## Ca1 Na1 P1 (#129)
PET-MAD-S 1.6 (machine-learned potential) results
formation energy: -0.96 eV/atom

## Al1 Sc1 Zr2 (#99)
LDA results
calculated band gap: 0.00 eV

## Ir1 Ni1 Si3 W1 (#25)
HISS results
mean atomic volume: 14.9 A^3/atom

## Cu2 K2 S4 Th1 (#12)
r²SCAN+D3(BJ) results
mean atomic volume: 22.6 A^3/atom